LAK gives tetragonal Cu1 F1 P1 Sn1 (space group P4/mmm) (+4.5% shear, axes [001] and [100]) an electronic DOS in a window of about ±0.2 eV centered on the Fermi energy of 0.130 states/eV per atom.
DFT (r2SCAN) predicts that tetragonal Ge3 Sn1 (space group P-4m2) (remark: doubtful) has an electronic DOS in a window of about ±0.2 eV centered on the Fermi energy of 0.027 states/eV per atom.